WC predicts that Zr4CoRh (P4/mmm) (1 + 1 superlattice) has a magnetic moment of 0.10 μB per atom.

WC gives Mn2Ir5Rh5 (Pmmm) (1 + 1 superlattice) a magnetic moment of 0.31 μB per atom.

MS1 predicts that ordered NbCo2Al0.5Ga0.5 (P4/mmm) (m/n superlattice, m = 1, n = 1) has a magnetic moment of 0.50 μB per atom.

r2SCAN predicts that BaSrFeRuO6 (R-3m) (m/n superlattice, m = 2, n = 2) has a magnetic moment of 0.80 μB per atom.

HISS gives CoCu2 (Cmcm) a magnetic moment of 0.65 μB per atom.

LDA predicts that Mn2FeIr2CoGa2 (P-4m2) has a magnetic moment of 0.89 μB per atom.

SOGGA predicts that FeNiZn4CdAg (Pmmm) (m/n superlattice, m = 1, n = 1) (remark: doubtful) has a magnetic moment of 0.30 μB per atom.

SCAN+rVV10 predicts that Ca2Mn2SbAsH2 (P21/m) (2 + 2 superlattice) (remark: not the ground state; doubtful: the cells may be in different spin or electronic states, so their differences needn't come from the stated change) has a magnetic moment of 0.78 μB per atom.